Simulation summary

When a Zn atom (bonded to 4 O; 3.79 Å from the defect) at an O vacancy (charge 0; the missing O was bonded to 2 In and 1 Zn; nearest metals In at 1.7 Å, Zn at 2.0 Å, In at 2.2 Å, In at 3.1 Å and Zn at 3.8 Å) in a-InZnO (In:Zn = 1:1) is calculated with r2SCAN (remark: not checked against measurements; a learned potential made the glass; with the core hole its sign may differ), the Zn 1s binding energy shift without final-state effects, relative to the Zn average in the defect-free film is -0.03 eV and the Zn 1s binding energy shift in the initial-state approximation, relative to the same atom without the defect is 0.05 eV.

When Ta$_{36}$Al$_{54}$N$_{10}$ (amorphous) (quenched from the melt) is calculated with PBEsol (remark: a learned potential made the glass), the volumetric mass density is 8.53 g/cc.